{"formula": "reaction AlH3(N(CH3)3)* → AlH3* + N(CH3)3* on Al/Co-terminated CoAl(110) precovered with 14.3 Al per nm²", "case": "0.91 nm² cell", "xc": "rev-vdW-DF2", "Al-N distance in the transition state (breaking bond) [Å]": 3.32, "magnitude of the transition state's imaginary frequency (rigid slab) [cm-1]": 73, "net Bader charge on the adsorbate in the transition state [e]": -1.05, "zero-point correction to the forward barrier [eV]": -0.08}